simple cubic Ge
functional: DFT (LDA)
density of states within about 0.4 eV of the Fermi level: 0.451 states/eV per atom
highest zone-centre vibration of the computed cell: 137.3 cm⁻¹

Ga3B3N5As (P3m1)
functional: rev-vdW-DF2
density of states within about 0.4 eV of the Fermi level: 0.117 states/eV per atom

CsKWF6 (P42/mmc)
functional: DFT (LDA)
remark: doubtful
density of states within about 0.4 eV of the Fermi level: 0.831 states/eV per atom

titanium tungsten nitride TiWN₂ (P6̄m2)
functional: DFT-PBEsol
density of states within about 0.4 eV of the Fermi level: 0.541 states/eV per atom